With HISS, we obtain for O interstitial in amorphous In-Ga-Zn-O (In:Ga:Zn = 4:1:1) (at a site where it rests at charge 0 as a peroxide ion, with O bonded to In at 2.12 Å, Ga at 2.18 Å, and O bonded to Zn at 1.97 Å, In at 2.12 Å) (remark: a learned potential made the glass; not checked against measurements, and a related check on crystals missed; a single hole may be bound too weakly; one site in one model; includes a lasting rearrangement of the glass; a lower form of another sort isn't counted) a defect correlation energy U_eff of -0.51 eV.

With optB88-vdW//r²SCAN+rVV10, we obtain for the reaction MoO2Br2 → MoO2Br* + Br* at a full inhibitor layer of acetylacetone (enol) (bound by Hacac → C5H7O2* + ½ H2; 3.4 per nm²), less one molecule per cell, on TiN (100), bare (lateral cell area: 1.78 nm²) (remark: not checked against measurements) a final-state energy with products adsorbed, relative to reactants at infinite separation of -4.23 eV.

Calculations on a surface Rh atom (bonded to H and 9 Rh, and to C of the adsorbate; level with the adsorbate-free surface's top heavy atom; one of 2 alike) beside reacted GaEt3 (split into C2H5Ga (on Rh) and 2 × C2H5 (on Rh)) on bare (111)-oriented rhodium surface (at a coverage of 1.01/nm²) with PBEsol ΔSCF on r²SCAN+rVV10 geometries (remark: its lab check passed, but had no case like this; other products may be lower) yield a Rh 3d5/2 core-level binding energy (CLBE, Fermi-level reference, aligned to one measured peak) of 306.96 eV and a Rh 3d5/2 binding energy shift relative to the substrate peak of -0.26 eV.

With transition-state theory on HSE06-D3(BJ)//r²SCAN+rVV10, we obtain for the reaction WF6 → WF5* + F* at a full inhibitor layer of bis(dimethylamino)dimethylsilane (bound by SiMe2(NMe2)2 + H* → SiC4H12N* + C2H7N; 1.8 per nm²), less one molecule per cell, on amorphous Al2O3 with 7.2 OH per nm² (1.11 nm² cell, gas at 10 Pa) (remark: not checked against measurements; from a constrained structure, not a true saddle; one patch of a glass that a learned potential made; other bonds change too; the product can fall back, so it assumes a further step that takes 1 s; the slab has a lower form; the top may be a constrained point on the way into the layer; with estimated vibrations) a common logarithm of the net per-site reaction rate in s⁻¹ at 250 °C, competition from other reactions ignored of 1.6, a common logarithm of the net per-site reaction rate in s⁻¹ at 400 °C, competition from other reactions ignored of 1.0 and a common logarithm of the net per-site reaction rate in s⁻¹ at 550 °C, competition from other reactions ignored of -0.9.

With HSE06-D3(BJ)//r²SCAN+rVV10 with a ωB97M-V cluster correction, we obtain for the etch step (*O)2SiF2 + CF4(g) → (*O)SiF3 + *OCF3 (CF4 breaking the Si-O back bond) on amorphous SiO₂ with 4.1 × 10¹⁴ F atoms/cm² (at the silicon atom that originally has 1.56 and 1.58 Å Si-F bonds and 1.60 and 1.61 Å Si-O bonds, losing the 1.61 Å bond, 1.45 nm² per cell) (remark: not checked against measurements; one patch of a glass that a learned potential made; one site of one small amorphous model; the surface is metastable, as it has a lower form) a ΔE_ads prior to reaction (< 0 when bound) of -0.23 eV and a ΔE (separated reactants → product) of 0.15 eV.

Calculations on cyclo[C(CH2CH3)(O)CHCHCHCH] adsorbed on Ru(10-15) with optB88-vdW//rev-vdW-DF2 (remark: the same calculation in rev-vdW-DF2 missed its lab check) yield a formation energy taking CH₄(g), H₂O(g) and H₂(g) as reference states of 4.94 eV.

Calculations on the gas-phase dissociation Mo(C4H6)(CO)2 → Mo(CO)2 + 1,3-C4H6 (ligand: butadiene) with r²SCAN-D4//ωB97X-D3(BJ) (remark: not checked against measurements; a ground state's spin is unsure) yield a BDE(0 K) of 3.00 eV.

With DFT (r2SCAN), we obtain for C interstitial near SiO₂ on polar-face 4H-SiC (0.6 Å into the amorphous SiO2 from interface 2, the C face, (000-1), of 4H-SiC against SiO2, bonded to 1 C + 2 O at charge +2, bonded to 1 C + 1 H + 1 O + 1 Si at charge -2) (remark: one site in one model; includes a wider rearrangement of the stack; the same calculation in HSE06 missed its lab check) a Fermi level above the 4H-SiC VBM at which charge states +2 and 0 have equal formation energy of 0.01 eV.

Calculations on Cl on O's site in amorphous In-Ga-Zn oxide (In:Ga:Zn = 2:1:1) (at an O site originally bonded to Zn at 1.99 Å, Zn at 2.02 Å, In at 2.15 Å, In at 2.17 Å) with HSE06 (relaxed in HSE06) (remark: a learned potential made the glass; not checked against measurements; one site in one model) yield a ΔE for filling V_O with ½Cl₂ (q = 0 → +1, EF = E_CBM, negative if favorable) of -2.00 eV and a ΔE for filling V_O with ½Cl₂ (q = +2 → +1, EF = E_CBM, negative if favorable) of -2.62 eV.

Calculations on a single gas-phase pair of neutral Cl and Nb atoms (lowest-energy state found, with respect to the isolated atoms) with scalar-relativistic ωB97M-V (remark: not checked against measurements) yield an interatomic potential energy U(r) at r = 1.2 Å of 49.53 eV, an interatomic potential energy U(r) at r = 1.3 Å of 30.96 eV, an interatomic potential energy U(r) at r = 1.4 Å of 18.77 eV, an interatomic potential energy U(r) at r = 1.5 Å of 10.61 eV, an interatomic potential energy U(r) at r = 1.6 Å of 5.116 eV and an interatomic potential energy U(r) at r = 1.8 Å of -0.938 eV.

With r²SCAN+rVV10, we obtain for the reaction Ga-O + H2 → Ga-H + H-O of one molecule with one Ga-O bond in InGaZnO₄ in the amorphous state (one site chosen for a low-lying TS, bond length 1.89 Å, attacked Ga neighbors: 5 O, leaving O neighbors: 2 Ga + 1 Zn, angles to the bond: 96°, 149°) (remark: this method missed its lab check on reaction energies; a learned potential made the glass; other bonds change too; the search is unsure in glasses with a metal; reducing the cations instead may be far more favourable; the attacked bond doesn't fully break) a reaction energy relative to the gas-phase molecule and the pristine glass (negative = exothermic) of -0.05 eV.

With DFT (r2SCAN), we obtain for a V_O + NH complex near the a-HfO₂/a-In₂O₃ interface (d_int = 5.4 Å (in a-HfO₂, from interface #1)) (remark: one site in one model; a nearby site is lower; a lower state of another sort isn't counted; a lower structure may be missing; the passivant doesn't stay bonded at the defect; includes a wider rearrangement of the stack; not checked against measurements) a NH binding energy (positive = bound) vs. the free radical, charge state +2 before and after of 2.81 eV, an Eb vs. free NH radical (EF = E_VBM of a-In₂O₃, positive if bound) of 4.07 eV and a binding energy with respect to the gas-phase NH radical (positive when bound) for a Fermi level in the middle of the amorphous In₂O₃ band gap of 2.94 eV.

Calculations on the dissociative (e,2e) ionization of gas-phase RhCl(CO)₃ to CO⁺ and neutral RhCl(CO)₂ with B2GP-PLYP-D3(BJ)//ωB97X-D3(BJ) (remark: not checked against measurements) yield a thermochemical threshold at 0 K of 15.43 eV.

Calculations on an O atom (bonded to 2 In and 2 Zn; 2.92 Å from the defect) at interstitial H (charge -1; as a hydroxyl; nearest metals Zn at 2.5 Å, Zn at 2.5 Å, Zn at 2.6 Å, Ga at 2.7 Å and In at 2.8 Å) in amorphous In-Ga-Zn oxide (In:Ga:Zn = 1:1:2) with LAK on r²SCAN geometries (remark: such values missed their lab check; a learned potential made the glass; metals trap two of the electrons, and in HSE06 such forms are almost never as stable as charge +1; includes a lasting rearrangement of the glass) yield an electric quadrupole coupling constant C_Q of the O-17 nucleus of 3.71 MHz.

With DFT (LDA), we obtain for the polar Pca2₁ phase of HfO₂ with 6.25 cat.% Ca and compensating vacancies on 3.12% of O sites ((001) thin film under -2% epitaxial strain, equal biaxial, one Hf₃₀Ca₂O₆₂ SQS supercell, single-domain, Cartesian 1 along the longest lattice vector of the polar cell, 3 along +P with fluorite as the zero of polarization) (remark: not checked against measurements) a C11 of 429 GPa, a C22 of 385 GPa, a C33 of 419 GPa, a C23 of 154 GPa, a C13 of 156 GPa and a C12 of 206 GPa.

Calculations on H interstitial in amorphous In-Ga-Zn-O (In:Ga:Zn = 2:1:2) (simulation cell of 161 atoms, sample ID 2) with DD-PBE0 + transition-state theory with r²SCAN prefactors (remark: a learned potential made the glass; the activation energy is too high, to judge by measurements) yield an activation energy for defect diffusion (charge +1, 100–400 °C) of 1.54 eV and a log10 of the pre-exponential factor of the diffusion coefficient in cm²/s, q = +1, from 100 to 400 °C of -0.8.

Calculations on Cr(Si) in 4H-SiC (4H, Si(h) site, neutral charge state, 2 unpaired electrons, defect concentration 1×10²⁰ cm⁻³) with HSE06 (partly with r²SCAN force constants) + T-matrix and Boltzmann transport (remark: the same calculation in r2SCAN missed its lab check; leaves out scattering by the defect's spin or reorientation; from a small supercell, whose images affect the defect strongly) yield an average phonon-defect relaxation rate 1/τ at 2 THz, mass mismatch only of 0.056 ns⁻¹, an average phonon-defect relaxation rate 1/τ at 3 THz, mass mismatch only of 0.32 ns⁻¹, an average phonon-defect relaxation rate 1/τ at 4 THz, mass mismatch only of 1.3 ns⁻¹, an average phonon-defect relaxation rate 1/τ at 6 THz, mass mismatch only of 14 ns⁻¹, an average phonon-defect relaxation rate 1/τ at 8 THz, mass mismatch only of 80 ns⁻¹ and an average phonon-defect relaxation rate 1/τ at 12 THz, mass mismatch only of 42 ns⁻¹.

Calculations on gaseous LaH (name: lanthanum monohydride) with r²SCAN-D4//ωB97X-D3(BJ) (remark: not checked against measurements) yield an AIE of 5.63 eV, an EA_vert of 0.67 eV, an adiabatic electron affinity EA_ad of 0.69 eV and a vertical detachment energy (VDE) of the anion of 0.74 eV.

With ωB97M-V//ωB97X-D3(BJ), we obtain for the gas-phase ion-pair dissociation e⁻ + GeClI → GeCl⁺ + I⁻ + e⁻ (remark: not checked against measurements) a thermochemical threshold at 0 K of 7.03 eV.

With DFT (PBEsol), we obtain for SrAuIn in Pnma (structure optimized with r2SCAN, axes chosen so that c > a > b) a Sharvin conductance per unit area through the (001) plane of 0.310 ×10¹⁵ S/m², a Sharvin conductance per unit area through the (100) plane of 0.254 ×10¹⁵ S/m², a Sharvin conductance per unit area through the (010) plane of 0.323 ×10¹⁵ S/m², a Sharvin conductance per unit area through the (110) plane of 0.313 ×10¹⁵ S/m², a Sharvin conductance per unit area through the (101) plane of 0.288 ×10¹⁵ S/m² and a Sharvin conductance per unit area through the (011) plane of 0.327 ×10¹⁵ S/m².

Calculations on an O atom (in ClMoO2; bonded to Mo, and to 2 Cu of the surface) of reacted MoO2Cl2 (split into ClMoO2 (on Cu) and Cl (on Cu)) on bare (100)-oriented copper surface (at a coverage of 0.99/nm²) with r²SCAN ΔSCF on r²SCAN+rVV10 geometries (remark: its lab check passed, but had no case like this; other products may be lower) yield an O 1s core-level binding energy (CLBE, Fermi-level reference, aligned to one measured peak) of 530.35 eV.

Calculations on bis(dimethylamino)dimethylsilane adsorbed on amorphous WO₃ slab with a surface OH density of 4.1 per nm², modeling the native oxide on tungsten (at a gas pressure of 10 Pa, in a 1.46 nm² simulation cell) with transition-state theory on optB88-vdW//r²SCAN+rVV10 (remark: not checked against measurements; one patch of a glass that a learned potential made) yield a log10 of the equilibrium fractional coverage by the intact molecule at 250 °C, ignoring reactions of -5.1.

With ωB97M-V/SMD//B3LYP-D4, we obtain for the aqueous cleavage of the Si-O bond of Si(OSiH3)F2-OSiH3 (a cluster model of SiO2) by HF with H3O⁺ (3 further explicit waters, etchant at 1 mol/L, its parts already together, associative path) (remark: this method missed its lab check) a Gibbs free energy of activation ΔG‡ at 25 °C for the greatest climb from the reactants or any previously reached minimum of 47.5 kJ/mol and a base-10 logarithm of the per-bond Eyring rate in s⁻¹ at 25 °C and a pre-associated etchant concentration of 1 mol L⁻¹ of 4.5.

Calculations on Y(Ti) in anatase TiO₂ (μi = μi(pure element) for every species) with r²SCAN with HSE06 band edges (remark: not checked against measurements) yield a formation energy (EF = Eg/2) of 1.43 eV and a most stable charge state with the Fermi level at midgap of -1 e.

With PBE0-D3(BJ)//ωB97X-D3(BJ), we obtain for H atom elimination from InH₃(AsH₃) upon gas-phase electron capture to leave the InH₂(AsH₃)⁻ anion (remark: not checked against measurements) a thermochemical threshold at 0 K of 1.68 eV.

With DFT (PBEsol), we obtain for Zn-substituted rutile TiO₂ (16-f.u. supercell, 1 Zn_Ti, 1 oxygen vacancy) (lowest-energy configuration found, relaxed to zero stress, space group Cm, parent rutile axes with a ≤ b) (remark: not checked against measurements; undoped rutile TiO2 comes out much too soft; includes local shifts around the defects) an average polar shift of Ti in the a direction of 0.026 angstrom, a site-averaged Ti polar displacement δb of 0.026 angstrom and a mean polar displacement Δ_Ti along c of 0.066 angstrom.

With LAK on r²SCAN geometries, we obtain for an O atom (bonded to 1 In and 3 Zn; 2.90 Å from the defect) at an O vacancy (charge +2; the missing O was bonded to 1 In and 2 Zn; nearest metals In at 2.3 Å, Zn at 2.6 Å, Zn at 2.9 Å, Zn at 2.9 Å and Zn at 3.1 Å) in amorphous In-Ga-Zn oxide (In:Ga:Zn = 1:3:6) (remark: such values missed their lab check; a learned potential made the glass) an electric quadrupole coupling constant C_Q of the O-17 nucleus of -1.35 MHz.

Calculations on IrF₃ on Al/Ir-terminated IrAl(110) with r²SCAN+rVV10//rev-vdW-DF2 (remark: the same calculation in rev-vdW-DF2 missed its lab check on binding energies) yield a harmonic free energy of adsorption at 10 Pa and 200 °C of -4.03 eV, a harmonic free energy of adsorption at 10 Pa and 300 °C of -3.73 eV and a harmonic free energy of adsorption at 10 Pa and 400 °C of -3.44 eV.

With CCSD(T)//ωB97X-D3(BJ), we obtain for the gas-phase conversion of RhCl(CO)₂ to Rh(SiHCl₂)(CO)₂ via silylation by SiH₂Cl₂ with release of HCl (remark: not checked against measurements) an enthalpy change from reactants to products at 298 K of 6.7 kJ/mol.

Calculations on the polar Pca2₁ phase of Hf₀.₅Zr₀.₅O₂ with 6.25 cat.% Sc and compensating vacancies on 1.56% of O sites ((111) film, 0% biaxial strain, one Hf₁₅Zr₁₅Sc₂O₆₃ SQS, lowest-barrier unconstrained switching path found, 32 f.u.) with DFT (PBEsol) (remark: not checked against measurements; its saddle is one of uniform reversal) yield a transition-state energy for polarization switching, relative to the initial polar state of 42.9 meV per formula unit.

With PBE0-D3(BJ), we obtain for the gas-phase reaction Ge(OtBu)4 + NH3 → Ge(NH2)(OtBu)3 + tBuOH (remark: not checked against measurements; the barrier from the reactants' complex may be much higher) an apparent enthalpy barrier of the single step at 298 K, relative to infinitely separated reactants of 100.2 kJ/mol and an activation entropy ΔS‡ at 298 K and 1 bar, elementary step, referenced to the isolated reactants of -156 J/(mol K).

With rev-vdW-DF2, we obtain for the dissociation of adsorbed CH₃CCH into adsorbed CH₃CC and H on the Al/Sc-terminated Al₃Sc(111) surface (remark: this method missed its lab check) an activation energy from the adsorbed reactant of 1.39 eV and a saddle-point energy with respect to the gaseous reactant of -0.83 eV.